{"compound": "low-cristobalite SiO2(101) (single-silanol coverage: 4.9 nm⁻²)", "system": "loss peak (mostly the antisymmetric C-H stretch of CH3 bonded to Si) in the infrared difference spectrum (after less before, reacting groups only, field normal to the surface, 20 cm-1 line width) of the step O-SiMe3* + BCl3 → O-BCl2* + SiMe3Cl (earlier: SiMe3(NMe2) binds at O-H and loses NMe2 as HNMe2), computational cell 1.6 nm² in area", "method": "r²SCAN+rVV10", "remark": "not checked against measurements; the product may have lower forms", "infrared intensity lost (per cell, as that of one line of the same height) [km/mol]": 16}
{"compound": "a-Si3N4 surface (4.3 NH2 nm⁻², 4.3 NH nm⁻²)", "system": "loss peak (mostly the scissor of NH2 bonded to Si; the higher in wavenumber of 2 such) in the infrared difference spectrum (after less before, reacting groups only, field normal to the surface, 20 cm-1 line width) of the step N-H* + SiMe3(NMe2) → N-SiMe3* + HNMe2, computational cell 1.2 nm² in area", "method": "r²SCAN+rVV10", "remark": "not checked against measurements; one small patch, and a learned potential made the glass; the product may have lower forms", "infrared intensity lost (per cell, as that of one line of the same height) [km/mol]": 41}